DFT results

wurtzite gallium antimonide [No. 186], (10-10) facet, 14.9-Å-thick slab by DFT (PBEsol) -> surface energy 0.47 J/m2
bcc gold, (111) facet, 7.5-Å-thick slab by PET-MAD-S 1.6 (machine-learned potential) -> surface energy 1.04 J/m2 [experimental value: Au (Fm-3m): mean surface energy = 1.41 J/m² (at melting point, in vacuum, zero creep)]
ordered ZnSe0.5Te0.5 [No. 156], (11-20) facet, 10.3-Å-thick slab by PET-OMAD-S (machine-learned potential) -> surface energy 0.26 J/m2
VWO4 [No. 65], (100) facet, 13.2-Å-thick slab by DFT (PBEsol) (remark: not the ground state) -> surface energy 0.98 J/m2
alpha-quartz GeO2 [P3221], (0001) surface, 7.6 Å film by SCAN (remark: doubtful: it includes the strain energy of another functional's geometry) -> surface energy 1.02 J/m2
bcc molybdenum, (001) facet, 7.9-Å-thick slab by MACE-MPA-0 (machine-learned potential) -> surface energy 3.25 J/m2 [experimental value: Mo (bcc, Im-3m): mean surface energy = 2.2 J/m²]
corundum vanadium sesquioxide [No. 167], (0001) facet, 9.5-Å-thick slab by r²SCAN+D3(BJ)-ATM (remark: doubtful: it includes the strain energy of another functional's geometry) -> surface energy 1.85 J/m2
B4 magnesium selenide, (11-20) facet, 6.3-Å-thick slab by DFT (PBEsol) -> surface energy 0.50 J/m2
CuAl [No. 123], (110) facet, 14.0-Å-thick slab by DFT (PBEsol) -> surface energy 1.21 J/m2
hcp hafnium, (0001) facet, 7.6-Å-thick slab by PET-OMat-S (machine-learned potential) -> surface energy 1.85 J/m2
cubic zirconium nitride, (110) facet, 14.5-Å-thick slab by DFT (PBEsol) -> surface energy 2.89 J/m2
Ca2SbCl [No. 156], (11-20) facet, 6.9-Å-thick slab by DFT (PBEsol) -> surface energy 0.54 J/m2
ordered MgSe0.25Te0.75 [No. 8], (010) facet, 6.8-Å-thick slab by DFT-LDA (remark: doubtful: it includes the strain energy of another functional's geometry) -> surface energy 0.46 J/m2
AuBe [P213], (001) surface, 4.7 Å film by PBEsol+D3(BJ) (remark: doubtful: it includes the strain energy of another functional's geometry) -> surface energy 2.13 J/m2
AlGaInAs3 [No. 156], (11-20) facet, 8.2-Å-thick slab by r²SCAN+rVV10 (remark: doubtful: it includes the strain energy of another functional's geometry) -> surface energy 0.77 J/m2
hexagonal indium nitride, (10-10) facet, 12.3-Å-thick slab by PW91 (remark: doubtful: it includes the strain energy of another functional's geometry) -> surface energy 1.25 J/m2
TlNi2S2 [No. 139], (101) facet, 3.6-Å-thick slab by DFT (PBEsol) -> surface energy 0.46 J/m2
WTaN2 [No. 31], (100) facet, 4.6-Å-thick slab by DFT (r2SCAN) (remark: doubtful: it includes the strain energy of another functional's geometry) -> surface energy 1.47 J/m2
W6Mo [R-3], (11-20) surface, 11.9 Å film by PW91 (remark: doubtful: it includes the strain energy of another functional's geometry) -> surface energy 3.67 J/m2
TiVCN [No. 160], (11-20) facet, 4.4-Å-thick slab by DFT (PBEsol) -> surface energy 3.22 J/m2
In4AlP5 [Imm2], (100) surface, 8.3 Å film by PBE+D3 (remark: doubtful: it includes the strain energy of another functional's geometry) -> surface energy 0.81 J/m2
diplatinum silicide [No. 139], (100) facet, 9.9-Å-thick slab by PET-OMAD-S (machine-learned potential) (remark: doubtful) -> surface energy 1.62 J/m2
hcp lead, (0001) facet, 17.9-Å-thick slab by PET-OMat-S (machine-learned potential) -> surface energy 0.24 J/m2 [experimental value: Pb (fcc, Fm-3m): mean surface energy = 0.61 J/m² (value for 0 K)]
γ-MoC [P-6m2], (11-20) surface, 8.8 Å film by PET-OMAD-S (machine-learned potential) -> surface energy 3.61 J/m2
TiWO4 [No. 44], (100) facet, 8.0-Å-thick slab by DFT (PBE) -> surface energy 0.60 J/m2
Ga2TaScSi2 [No. 5], (100) facet, 4.5-Å-thick slab by DFT (PBE) -> surface energy 1.17 J/m2
YScN2 [C2/m], (010) surface, 5.0 Å film by DFT-LDA (remark: doubtful: it includes the strain energy of another functional's geometry) -> surface energy 3.03 J/m2
InLi3 [No. 139], (100) facet, 8.4-Å-thick slab by PET-OMAD-S (machine-learned potential) -> surface energy 0.59 J/m2
Al4Ni3 [No. 12], (001) facet, 4.6-Å-thick slab by DFT (PBE) -> surface energy 1.28 J/m2
ZnCo [No. 194], (10-10) facet, 9.0-Å-thick slab by WC (remark: doubtful: it includes the strain energy of another functional's geometry) -> surface energy 1.78 J/m2
Zn5MgO6 [No. 5], (100) facet, 4.8-Å-thick slab by DFT (PBEsol) -> surface energy 1.10 J/m2
Heusler GaPd2Li, (110) facet, 10.5-Å-thick slab by DFT (r2SCAN) (remark: doubtful: it includes the strain energy of another functional's geometry) -> surface energy 1.13 J/m2